DFT results

Calculations on the gas-phase ion-pair dissociation e⁻ + SiCl(OH)2 → Si(OH)2⁺ + Cl⁻ + e⁻ with PBE0-D3(BJ)//ωB97X-D3(BJ) (remark: not checked against measurements) yield a thermochemical threshold energy at 0 K of 8.31 eV.